With DD-r2SCAN, we obtain for an oxygen vacancy adjacent to nitrogen on the oxygen site in monoclinic Ga₂O₃ (4-fold Ga-coordinated O site (mean distance 2.01 Å) and 3-fold Ga-coordinated O site (mean distance 1.87 Å), total magnetic moment 1 μB for q = 0 and 0 μB for q = -1, metastable configuration for q = 0) (remark: one charge is never the lowest (negative U); such values missed their lab check) an emission FWHM at 0 K for electron capture in charge state 0 of 0.55 eV. Calculations on an oxygen vacancy adjacent to yttrium on the aluminum site in alpha-Al₂O₃ (total spin moment of 1 μB in the +1 charge state and 0 μB in the 0 charge state) with DFT-r2SCAN (remark: such values missed their lab check) yield an emission FWHM at 0 K for electron capture in charge state +1 of 0.73 eV and an emission linewidth at 0 K for hole capture by the 0 charge state of 0.75 eV.